When the band of the bend of SiH bonded to Ge and two Si (the higher in wavenumber of 2 such; one mode per cell) at the reacting site before the step H* + Cl* → HCl(g) (at the two atoms of one dimer (Si-H and Ge-Cl)) on otherwise uncovered (001) face of silicon in its 2×1 reconstruction (2.4 nm² surface cell) is calculated with r2SCAN+rVV10 (remark: not checked against measurements; this method's intensities are noisy on Si and Ge, and weak ones by twofold or more), the integrated IR absorption intensity per cell, polarised along the surface normal is 0.0 km/mol.
When the band of the Si-O stretch of OH bonded to Si (mixed with the motion of the slab's own bonds; the lower in wavenumber of 2 such; one mode per cell) at the reacting site before the step O-H* + Si(nPr)Cl3 → O-Si(nPr)Cl2* + HCl on amorphous SiO₂ with 4.1 OH/nm² (1.5 nm² surface cell) is calculated with rev-vdW-DF2 (remark: not checked against measurements; one small patch, and a learned potential made the glass; less sure, as it couples to atoms that were held), the integrated IR absorption intensity per cell, polarised along the surface normal is 1.5 km/mol.
We ran PBEsol on the band of the twist of SiH2 bonded to two Si (mixed with the wag of SiH2 bonded to two Si; one mode per cell) at the reacting site after the step Si2H6(g) → Si2H5* + H* (at the two atoms of one dimer (bare Si and bare Si)) on clean Si0.75Ge0.25(001)-2×1 (2.4 nm² surface cell) (remark: not checked against measurements; the product may have lower forms) and found that its integrated IR absorption intensity per cell, polarised along the surface normal is 0.0 km/mol.
When the band of the antisymmetric deformation of SiH3 bonded to Si (4 modes per cell) at the reacting site after the step Si2H6(g) → SiH3* + SiH3* (at the two atoms of one dimer (bare Si and bare Si)) on Si₀.₂₅Ge₀.₇₅(001)-(2×1) with all other surface sites capped by H (2.5 nm² surface cell) is calculated with rev-vdW-DF2 (remark: not checked against measurements; the product may have lower forms), the integrated IR absorption intensity per cell, polarised along the surface normal is 5.6 km/mol.
We ran rev-vdW-DF2 on the band of the symmetric C-H stretch of CH2 bonded to C and Si (one mode per cell) at the reacting site after the step N-H* + Si(nPr)Cl3 → N-Si(nPr)Cl2* + HCl on (0001)-oriented β-Si₃N₄ with 6.0 NH₂ and 6.0 NH surface species per nm² (1.5 nm² surface cell) (remark: not checked against measurements; the product may have lower forms) and found that its integrated IR absorption intensity per cell, polarised along the surface normal is 0.6 km/mol.
We ran r2SCAN+rVV10 on the band of the O-H stretch of OH bonded to two Al and Hf (one mode per cell) at the reacting site after the step O-H* + Hf(OMe)4 → O-Hf(OMe)3* + MeOH on hydroxylated (0001) surface of α-Al₂O₃ at a bridging OH coverage of 15.3 nm⁻² (1.4 nm² surface cell) (remark: not checked against measurements; the product may have lower forms) and found that its integrated IR absorption intensity per cell, polarised along the surface normal is 3.5 km/mol.
We ran r2SCAN+rVV10 on the band of the antisymmetric Mo-O stretch of O bonded to three Mo (the higher in wavenumber of 2 such; 8 modes per cell) on Mo(110), with half a layer of O in threefold hollows (2×1) (1.1 nm² surface cell) (remark: not checked against measurements) and found that its integrated IR absorption intensity per cell, polarised along the surface normal is 1.1 km/mol.
When the band of the Ga-O stretch of OH2 bonded to Ga (mixed with the torsion of OH bonded to Ga; 3 modes per cell) on GaN(0001), with OH on three in four of the top Ga atoms and H2O on the rest (1.0 nm² cell) is calculated with rev-vdW-DF2 (remark: not checked against measurements; the slab has an unscreened polarization field), the integrated IR absorption intensity per cell, polarised along the surface normal is 13 km/mol.
We ran rev-vdW-DF2 on the band of the bend of OH bonded to three Ru (2 modes per cell) at the reacting site after the step H2O → OH* + H* (H2O dissociates at a bond to H) on pristine Ru(0001) (1.0 nm² surface cell) (remark: not checked against measurements; the product may have lower forms) and found that its integrated IR absorption intensity per cell, polarised along the surface normal is 0.0 km/mol.
When the band of the symmetric Ge-H stretch of GeH2 bonded to two Ge (2 modes per cell) at the reacting site before the step H* + H* → H2(g) (with both atoms from the first of two neighbouring top atoms that aren't dimerised (GeH-H and GeH-H); each site atom also has an outer H) on H-covered Ge(001)-2×1 (2.6 nm² cell) is calculated with PBEsol (remark: not checked against measurements; rough, from few k-points), the absolute IR intensity A per cell (E ∥ surface, both directions summed) is 380 km/mol.
When the band of the O-H stretch of weakly hydrogen-bonded OH bonded to Al (6 modes per cell) on AlN(10-10), with one OH on each top Al and one H on each top N (0.9 nm² cell) is calculated with PBEsol (remark: not checked against measurements; rough, from few k-points), the absolute IR intensity A per cell (E ∥ surface, both directions summed) is 1000 km/mol.
When the band of the O-H stretch of hydrogen-bonded OH bonded to Hf (one mode per cell) on amorphous HfO2 with 6.7 OH per nm² (1.2 nm² cell) is calculated with rev-vdW-DF2 (remark: not checked against measurements; one small patch, and a learned potential made the glass), the integrated IR absorption intensity per cell, polarised along the surface normal is 35 km/mol.